Computed values

## TiIrSi₂ (titanium iridium silicide) (P2₁/m), (010) facet, t_film = 4.0 Å
DFT (PBE) results
remark: doubtful: it includes the strain energy of another functional's geometry
surface formation energy: 1.36 J m⁻²

## CuIn₅O₈ (copper indium oxide) (F4̄3m), neutral missing indium atom (4-fold site), simulation box of 28 atoms
DFT (PBE) results
mean outward displacement of first-shell atoms from the defect site: 0.138 Å
maximum host-atom displacement: 0.141 Å

## NiCuZn2 (Pmmm), Fe substituting for Ni, under -2.4% of biaxial strain in the (010) plane ({001} on the underlying tetragonal axes), 1 in 8
DFT (r2SCAN) results
electronic DOS in a window of about ±0.4 eV centered on the Fermi energy: 0.375 states/eV per atom
near-E_F spin polarization: -5.16 %
total spin moment per cell: 2.328 μ_B
maximum local spin moment: 2.753 μ_B

## Cd4Se3Te (Cm)
HSE06@PBE results
calculated energy gap: 1.07 eV

## intermetallic TaAg₃ (Pm3̄m)
DFT (PBEsol) results
electronic DOS in a window of about ±0.2 eV centered on the Fermi energy: 1.871 states/eV per atom

## LiTiO₂ (lithium titanium oxide) (I4₁/amd), hafnium dopant on a titanium site, 1-in-8 replacement
SevenNet-l3i5 (machine-learned potential) results
substitutional energy: -0.44 eV

## IrPtSi₂ (iridium platinum silicide) (Pmn2₁)
DFT (PBE) results
electronic DOS in a window of about ±0.4 eV centered on the Fermi energy: 0.159 states/eV per atom

## Sn₂GeSSe₅, bismuth dopant on a tin site (next to 2 S and 4 Se) in a sheet, 1-in-6 replacement
DFT (r2SCAN) results
calculated max. energy gap near E_F: 0.793 eV
calculated HOMO-LUMO gap: 0.000 eV

## Na4H3F (Pm-3m)
DFT (PBEsol) results
average high-frequency dielectric constant: 2.788
orientationally averaged refractive index in the long-wavelength limit: 1.670
optical birefringence (extraordinary minus ordinary): 0.000

## ordered Hf₀.₅Ti₀.₅N(110) slab (P4/mmm), t_film = 10.9 Å
DFT (PBE) results
vacuum work function: 2.37 eV

## r-BN (R3m), sheet, 1 layer
vdW-DF2 results
CBM depth below vacuum: 1.37 eV
expt.: BN (cubic, F-43m): electron affinity = -0.3 eV

## WMoS4 (P-6m2), neutral Mo vacancy, 24-atom cell
PW91 results
remark: doubtful: the moment doesn't fit the electron count, so bands are partly filled on this k-mesh
total spin moment per cell: 1.826 μ_B
maximum local spin moment: 0.239 μ_B

## ordered Hf₀.₅Zr₀.₅O₂ (Pc)
DFT (PBEsol) results
a-axis length: 5.056 Å
b: 5.035 Å
c-axis lattice parameter: 5.240 Å
theoretical density: 8.310 g/cc
average nearest-neighbor distance: 2.063 Å
β angle of the conventional unit cell: 90.16 degrees

## InScO₃ (indium scandium oxide) (P3m1), (112̄0) facet, t_film = 11.8 Å
DFT (r2SCAN) results
ionization energy: 5.35 eV

## MoTaS₃Te (P3m1), neutral tellurium on the molybdenum site, simulation box of 24 atoms
PBE+D3(BJ) results
electronic DOS in a window of about ±0.4 eV centered on the Fermi energy: 0.472 states/eV per atom

## RuNiGe2 (P21), (100) surface, 4.7 Å film
DFT (PBE) results
electronic DOS in a window of about ±0.2 eV centered on the Fermi energy: 0.505 states/eV per atom